## TiIrAl3 [Pm-3m], neutral H interstitial defect (H_i), 30-site supercell
r2SCAN+rVV10 results
electronic DOS in a window of about ±0.4 eV centered on the Fermi energy: 0.573 states/eV per atom
spin polarisation near the Fermi level: 59.56 %
cell spin magnetic moment: 7.235 μ_B
largest on-site spin moment: 0.955 μ_B

## Sr2Pt3Sn [R-3m]
mTASK results
electronic DOS in a window of about ±0.4 eV centered on the Fermi energy: 0.388 states/eV per atom

## La6SnP2Se3 [P-1], neutral native Se interstitial (Se_i), 36-site supercell
DFT (r2SCAN) results
electronic DOS in a window of about ±0.4 eV centered on the Fermi energy: 0.356 states/eV per atom

## Cr3PdN [Pm-3m], O dopant on a N site (O_N), 25% O-doped
DFT (r2SCAN) results
remark: not the ground state; doubtful
electronic DOS in a window of about ±0.4 eV centered on the Fermi energy: 1.240 states/eV per atom

## Pt5NiAs [Pmmm], Pb dopant on an As site (Pb_As), site fraction 1/4
HISS results
electronic DOS in a window of about ±0.4 eV centered on the Fermi energy: 0.338 states/eV per atom
cell spin magnetic moment: 0.000 μ_B
largest on-site spin moment: 1.679 μ_B

## La6RhSb2 [P31m]
hybrid DFT (HSE06) results
electronic DOS in a window of about ±0.4 eV centered on the Fermi energy: 0.943 states/eV per atom

## HfTi3Ge2Si6 [C2]
DFT (r2SCAN) results
electronic DOS in a window of about ±0.4 eV centered on the Fermi energy: 0.328 states/eV per atom

## Ir3Rh2 [I4/mmm], neutral missing Ir atom (v_Ir) (next to 4 Ir and 8 Rh), 25-site supercell
DFT (r2SCAN) results
electronic DOS in a window of about ±0.4 eV centered on the Fermi energy: 1.029 states/eV per atom

## La5CoSn [P4/mmm], neutral Sn antisite on the Co site (Sn_Co), 28-site supercell
GAM results
electronic DOS in a window of about ±0.4 eV centered on the Fermi energy: 1.413 states/eV per atom

## γ-Ti3O5 [C2/c], W substituting for Ti (site 1 of 2), 16.7% W
DFT (PBEsol) results
electronic DOS in a window of about ±0.4 eV centered on the Fermi energy: 0.443 states/eV per atom

## Ba2SrRuO6 [R-3], S substituting for O, 1 in 18
DFT (r2SCAN) results
remark: not the ground state
electronic DOS in a window of about ±0.4 eV centered on the Fermi energy: 0.363 states/eV per atom
spin polarisation near the Fermi level: 89.17 %
cell spin magnetic moment: 5.997 μ_B
largest on-site spin moment: 1.465 μ_B

## Ti4Co7Ge3Si3 [R3m], neutral missing Ti atom (v_Ti) (12-fold site), 34-site supercell
MS0 results
electronic DOS in a window of about ±0.4 eV centered on the Fermi energy: 0.486 states/eV per atom

## Au6AgSn8 [R-3], In dopant on a Sn site (In_Sn) (6-fold site), site fraction 1/16
DFT (r2SCAN) results
electronic DOS in a window of about ±0.4 eV centered on the Fermi energy: 0.381 states/eV per atom

## CrB-type niobium monoboride [Cmcm], Pd dopant on a Nb site (Pd_Nb), site fraction 1/14
OFR2 results
electronic DOS in a window of about ±0.4 eV centered on the Fermi energy: 0.313 states/eV per atom

## SrNi2Si2 [I4/mmm]
LDA (VWN) results
electronic DOS in a window of about ±0.4 eV centered on the Fermi energy: 0.605 states/eV per atom

## MgRh2Si [P4/mmm], Hg substituting for Mg, 1 in 8
DFT (PBEsol) results
electronic DOS in a window of about ±0.4 eV centered on the Fermi energy: 0.308 states/eV per atom

## YPdTl [P31m], Au dopant on a Tl site (Au_Tl), site fraction 1/9
r2SCAN+D3(BJ)-ATM results
electronic DOS in a window of about ±0.4 eV centered on the Fermi energy: 0.587 states/eV per atom

## Nb2Cr3Si [P6_3/mmc]
optB86b-vdW results
electronic DOS in a window of about ±0.4 eV centered on the Fermi energy: 0.632 states/eV per atom

## Zr3Nb2CN4 [Cm]
hybrid DFT (HSE06) results
electronic DOS in a window of about ±0.4 eV centered on the Fermi energy: 0.293 states/eV per atom

## LaMo2Si2C [P4/mmm]
HSEsol results
electronic DOS in a window of about ±0.4 eV centered on the Fermi energy: 0.340 states/eV per atom

## WAlO4 [Cmmm], Br substituting for W, 1 in 4
DFT (r2SCAN) results
remark: doubtful: the average over energy may be far from the value at the Fermi level itself, and can even change the other way
electronic DOS in a window of about ±0.4 eV centered on the Fermi energy: 0.222 states/eV per atom

## ScIr6Si4 [P-6m2], neutral missing Ir atom (v_Ir) (4-fold site), 33-site supercell
OFR2 results
electronic DOS in a window of about ±0.4 eV centered on the Fermi energy: 0.344 states/eV per atom

## MoPtNi2 [I4/mmm], neutral Mo vacancy, 32-atom cell
SOGGA results
electronic DOS in a window of about ±0.4 eV centered on the Fermi energy: 0.863 states/eV per atom

## Ta4Mo5 [I4/mmm], Nb substituting for Ta, 1 in 12
DFT (LDA) results
electronic DOS in a window of about ±0.4 eV centered on the Fermi energy: 0.681 states/eV per atom